DFT results

formula  symmetry  theory  average volume per atom [Å^3/atom]
CaAl2Si2-type BaMg2As2  P-3m1  r2SCAN+rVV10  26.7
Sc2IrGa8  P4/mmm  r2SCAN  17.0